DFT results

Calculations on a single adsorbed Cu atom on Cu(111) surface-alloyed with Cr to 25% of the top layer with DFT (PBEsol) (remark: not checked against measurements; the added element's arrangement is assumed) yield a lowest hopping diffusion barrier of 0.281 eV.